Simulation summary

formula  symmetry  case  functional  result  observed
Ca4ZnO5  C2/m  -  HSE06  magnetic moment per atom 0.0 μB per atom  -
lanthanum stannate pyrochlore  -  -  DD-RSH-CAM with spin-orbit coupling  theoretical VBM–CBM gap 5.5 eV  band gap 4.3 eV (pyrochlore)
CeFe3(BO3)4  R32  -  r2SCAN+U  bulk modulus K 176 GPa  -
Cu2ZnSiTeS3  #8  (110) face  r²SCAN  surface energy 0.4 J/m^2  -